DFT results

hybrid DFT (HSE06) predicts that Zr replacing Pr in FNa5O16Pr4Si4 (space group I-4) (remark: 4f levels left out) has a (+/0) donor level above the valence band of 5.21 eV and a (+/0) donor level below the conduction band of 1.03 eV.
hybrid DFT (HSE06) predicts that C replacing Sb in Ba2Sb2Zn (space group Ibam) (remark: further charges may be stable) has a (2+/+) double donor level above the valence band of 0.05 eV, a (2+/+) double donor level below the conduction band of 0.75 eV, a (+/-) transition level above the valence band of 0.52 eV and a (+/-) transition level below the conduction band of 0.28 eV.
r2SCAN with HSE06 band edges gives Si replacing Al in β-AlBaF5 (site 4e at 0.42 0.61 0.65) a (+/-) transition level above the valence band of 7.67 eV and a (+/-) transition level below the conduction band of 2.00 eV.
r2SCAN+rVV10 with HSE06 band edges predicts that Zr replacing Nd in Na3NdSc2Te6 (space group C2/m) (remark: 4f levels left out) has a (+/0) donor level above the valence band of 1.01 eV, a (+/0) donor level below the conduction band of 0.50 eV, a (0/-) acceptor level above the valence band of 1.39 eV and a (0/-) acceptor level below the conduction band of 0.13 eV.
PBE0 gives a complex of Mg replacing Zr and an O monovacancy in monoclinic O2Zr (remark: the host may rearrange around Mg_Zr–v_O(+2)) a (2+/0) transition level above the valence band of 1.45 eV.
PBE0 predicts that a complex of Si replacing Ga and a H interstitial in beta-Ga2O3 has a (2+/0) transition level above the valence band of 4.38 eV.
r2SCAN with HSE06 band edges predicts that Ni replacing Na in BNa3P2 (space group P2_1/c) (site 4e at 0.26 0.71 0.18) has a (+/0) donor level above the valence band of 0.79 eV, a (+/0) donor level below the conduction band of 1.81 eV, a (0/-) acceptor level above the valence band of 1.61 eV and a (0/-) acceptor level below the conduction band of 0.99 eV.
r2SCAN with HSE06 band edges predicts that P on O's site in Sr3(BO3)P (space group P63/mmc) (remark: further charges may be stable) has a (3+/+) transition level above the valence band of 0.42 eV, a (3+/+) transition level below the conduction band of 2.49 eV, a (+/-) transition level above the valence band of 1.65 eV and a (+/-) transition level below the conduction band of 1.26 eV.
hybrid DFT (HSE06) gives a native O interstitial in δ′-O3SiSr (remark: further charges may be stable) a (0/-) acceptor level above the valence band of 2.94 eV, a (0/-) acceptor level below the conduction band of 3.57 eV, a (-/2-) double acceptor level above the valence band of 3.07 eV and a (-/2-) double acceptor level below the conduction band of 3.44 eV.
hybrid DFT (HSE06) gives a H monovacancy in C10H6N2O4 (space group P-1) (site 2i at 0.07 0.11 0.45) a (+/0) donor level above the valence band of 0.75 eV, a (+/0) donor level below the conduction band of 2.09 eV, a (0/-) acceptor level above the valence band of 2.68 eV and a (0/-) acceptor level below the conduction band of 0.15 eV.
hybrid DFT (HSE06) gives F replacing S in AgDy3GeS7 (space group P6_3) (site 6c at 0.11 0.28 0.94) (remark: 4f levels left out) a (+/0) donor level above the valence band of 2.26 eV, a (+/0) donor level below the conduction band of 0.67 eV, a (0/-) acceptor level above the valence band of 2.33 eV and a (0/-) acceptor level below the conduction band of 0.59 eV.
DFT (r2SCAN) gives Si vacancy in ZrSiO4 (space group I41/amd) (remark: the host may rearrange around v_Si(-1); v_Si can rearrange into a lower defect) a (-/4-) transition level above the valence band of 2.06 eV.
hybrid DFT (HSE06) gives Li replacing Sr in B6HfO18Sr7 (space group R-3) (site 18f at 0.04 0.46 0.32) (remark: further charges may be stable) a (0/-) acceptor level above the valence band of 0.95 eV and a (0/-) acceptor level below the conduction band of 5.17 eV.
hybrid DFT (HSE06) predicts that interstitial Mg in LiNbO3-type MgTiO3 (space group R3c) (remark: further charges may be stable) has a (2+/+) double donor level above the valence band of 3.96 eV and a (2+/+) double donor level below the conduction band of 1.15 eV.
hybrid DFT (HSE06) predicts that antisite Cd on the Y sublattice in CdCsSe3Y (space group Cmcm) (remark: further charges may be stable) has a (+/-) transition level above the valence band of 0.61 eV and a (+/-) transition level below the conduction band of 2.53 eV.
hybrid DFT (HSE06) gives Cl replacing O in O4Sn2Ti (space group P4_2/mbc) (site 8h at 0.1 0.62 0) a (+/0) donor level above the valence band of 1.41 eV and a (+/0) donor level below the conduction band of 0.54 eV.
hybrid DFT (HSE06) gives O on Cl's site in ThCl4 (space group I41/amd) a (+/-) transition level above the valence band of 1.08 eV and a (+/-) transition level below the conduction band of 4.24 eV.
hybrid DFT (HSE06) gives O on F's site next to a vacancy of F in CaF2 (space group Fm-3m) a (+/0) donor level above the valence band of 3.71 eV, a (+/0) donor level below the conduction band of 5.74 eV, a (0/-) acceptor level above the valence band of 8.27 eV, a (0/-) acceptor level below the conduction band of 1.19 eV, a (-/2-) double acceptor level above the valence band of 9.20 eV and a (-/2-) double acceptor level below the conduction band of 0.25 eV.
r2SCAN with HSE06 band edges predicts that a Ga monovacancy in Ca3Ga2P4 (space group C2/c) (remark: further charges may be stable) has a (+/-) transition level above the valence band of 0.37 eV, a (+/-) transition level below the conduction band of 1.32 eV, a (-/3-) transition level above the valence band of 0.71 eV and a (-/3-) transition level below the conduction band of 0.98 eV.
r2SCAN with HSE06 band edges predicts that a H interstitial in AsRh2SbTi2 (space group Pm) has a (+/-) transition level above the valence band of 0.93 eV and a (+/-) transition level below the conduction band of 0.57 eV.
hybrid DFT (HSE06) gives Si on Ga's site in CuPt-ordered GaAlAs2 (space group R3m) a (+/0) donor level above the valence band of 1.70 eV and a (+/0) donor level below the conduction band of 0.01 eV.
DD-RSH-CAM predicts that antisite Zn on the Te sublattice in BeTe4Zn3 (space group I-42m) has a (-/2-) double acceptor level above the valence band of 2.16 eV and a (-/2-) double acceptor level below the conduction band of 0.98 eV.
hybrid DFT (HSE06) gives Pb on Bi's site in Bi2O3 (space group P21/c) (site 4e at 0.21 0.59 0.07) a (+/-) transition level above the valence band of 0.62 eV and a (+/-) transition level below the conduction band of 2.72 eV.
hybrid DFT (HSE06) predicts that C on N's site in AlN (space group Fm-3m) has a (2+/+) double donor level above the valence band of 0.11 eV, a (2+/+) double donor level below the conduction band of 5.94 eV, a (+/0) donor level above the valence band of 0.45 eV, a (+/0) donor level below the conduction band of 5.61 eV, a (0/-) acceptor level above the valence band of 0.81 eV and a (0/-) acceptor level below the conduction band of 5.25 eV.